Simulation summary

triclinic BaF7P in P-1, No. 2, (010) surface plane, outermost layer half a layer of F, subsurface F / r²SCAN / surface energy 0.18 J/m2
monoclinic lutetium dititanate in C2/m, No. 12, (110) surface plane, outermost layer O, subsurface O and Lu / r²SCAN / surface energy 1.24 J/m2
tetragonal samarium magnesium hydride (SmMg2H7) in P41212, No. 92, (001) surface plane, outermost layer half a layer of H, subsurface Mg, H, SmH3, H, Mg, 2 H, Mg, H, SmH3, H, Mg, 2 H, Mg, H, SmH3, H, Mg and 2 H / r²SCAN / surface energy 0.59 J/m2
monoclinic lanthanum diselenide in P21/c, No. 14, (001) surface plane, outermost layer LaSe2, subsurface LaSe2, LaSe2, LaSe2 and LaSe / r2SCAN+rVV10 / surface energy 0.93 J/m2
LaY5Sb6 in C2/m, (131) surface, ending in LaY5Sb6 over LaY5Sb6 / r2SCAN+rVV10 / surface energy 0.72 J/m2
RhSb2 in P21/c, (001) surface, ending in Sb over Sb and Rh / r²SCAN / surface energy 0.94 J/m2
CsCl-type ZnZr, (111) surface plane, outermost layer half a layer of Zn, subsurface Zr / r²SCAN / surface energy 1.94 J/m2
rhombohedral S3Sb4 in R-3m, No. 166, (0001) surface plane, outermost layer S, subsurface Sb / r2SCAN+rVV10 / surface energy 0.15 J/m2
monoclinic bismuth indium sulfide (BiInS3) in P21/m, No. 11, (001) surface plane, outermost layer S, subsurface Bi / r2SCAN+rVV10 / surface energy 0.41 J/m2
chalcopyrite copper aluminum selenide in I-42d, No. 122, (110) surface plane, outermost layer CuAlSe2, subsurface CuAlSe2 / r²SCAN / surface energy 0.47 J/m2
monoclinic dysprosium phosphide (DyP5) in P21/m, No. 11, (10-2) surface plane, outermost layer half a layer of P, subsurface DyP2 / r²SCAN / surface energy 0.93 J/m2
monoclinic europium aluminum arsenide (Eu3Al2As4) in C2/c, No. 15, (110) surface plane, outermost layer AlAs, subsurface Eu / r2SCAN+rVV10 / surface energy 0.93 J/m2
monoclinic yttrium rhodium silicide (Y3RhSi3) in C2/m, No. 12, (010) surface plane, outermost layer Y3RhSi3, subsurface Y3RhSi3 / r²SCAN / surface energy 1.76 J/m2
monoclinic gadolinium disilicate in P21/c, No. 14, (010) surface plane, outermost layer O (out of GdO), subsurface half a layer of O, half a layer of O, Si, O, Gd (out of GdO) and GdSiO / r²SCAN / surface energy 0.92 J/m2
monoclinic holmium aluminum silicide (Ho2Al3Si2) in C2/m, No. 12, (001) surface plane, outermost layer Si, subsurface Ho / r²SCAN / surface energy 1.30 J/m2
tetragonal barium rhodium nitride (Ba2RhN2) in I4/mmm, No. 139, (001) surface plane, outermost layer BaN, subsurface Rh / r²SCAN / surface energy 0.52 J/m2
orthorhombic yttrium gallium oxide (Y3GaO6) in Cmc21, No. 36, (110) surface plane, outermost layer O, subsurface Y / r²SCAN / surface energy 1.12 J/m2
Hf2ZrN2 in R-3m, (0001) surface, ending in Hf over N / r²SCAN / surface energy 2.59 J/m2
cubic intermetallic YNi4In in F-43m, No. 216, (100) surface plane, outermost layer half a layer of Y, subsurface 2 Ni / r²SCAN / surface energy 1.73 J/m2
double perovskite AlCa2O6Ta, (10-1) surface plane, outermost layer half a layer of O, subsurface half a layer of O, O, Ca2AlTa, O and 2 O / r²SCAN / surface energy 1.59 J/m2
tetragonal holmium rhodium germanide (HoRh2Ge2) in I4/mmm, No. 139, (103) surface plane, outermost layer Rh, subsurface Ge / r²SCAN / surface energy 1.32 J/m2
hexagonal intermetallic BaPd5 in P6/mmm, No. 191, (10-11) surface plane, outermost layer half a layer of Pd, subsurface Pd and BaPd2 / r²SCAN / surface energy 1.33 J/m2
tetragonal europium palladium antimonide (EuPd2Sb2) in P4/nmm, No. 129, (101) surface plane, outermost layer half a layer of Eu, subsurface PdSb / r²SCAN / surface energy 0.79 J/m2
monoclinic BiSeTe in C2/m, No. 12, (20-1) surface plane, outermost layer Se, subsurface Te / r2SCAN+rVV10 / surface energy 0.21 J/m2
hexagonal Ge3NZr5 in P63/mcm, No. 193, (10-10) surface plane, outermost layer Ge, subsurface Zr / r²SCAN / surface energy 1.85 J/m2
tetragonal intermetallic La2MgIn8 in P4/mmm, No. 123, (113) surface plane, outermost layer 2 In, subsurface LaIn / r²SCAN / surface energy 0.66 J/m2
monoclinic C4H6O7Sr in P21, No. 4, (001) surface plane, outermost layer H (out of HO), subsurface half a layer of O, H, Sr, half a layer of O, O (out of HO) and O / r2SCAN+rVV10 / surface energy 0.44 J/m2
hexagonal Ge3SSc5 in P63/mcm, No. 193, (0001) surface plane, outermost layer half a layer of Sc2S, subsurface Sc3Ge3 / r²SCAN / surface energy 1.30 J/m2
karrooite (magnesium dititanate), (023) surface plane, outermost layer O, subsurface O and O / r²SCAN / surface energy 0.89 J/m2
orthorhombic GeNdSi in Imma, No. 74, (011) surface plane, outermost layer Nd, subsurface Si / r²SCAN / surface energy 0.93 J/m2
hexagonal intermetallic U2Ti in P6/mmm, No. 191, (10-10) surface plane, outermost layer U, subsurface Ti / r²SCAN / surface energy 2.57 J/m2
trigonal intermetallic Mg2Pd3Sn in P-3m1, No. 164, (10-10) surface plane, outermost layer MgPd, subsurface PdSn / r²SCAN / surface energy 1.16 J/m2